First-principles data

Crystal	Space group	Theory	Calculated minimum direct band gap [eV]	Theoretical density [g/cm³]
BaWNF5	Pna21	DFT-HSE06	4.66	5.10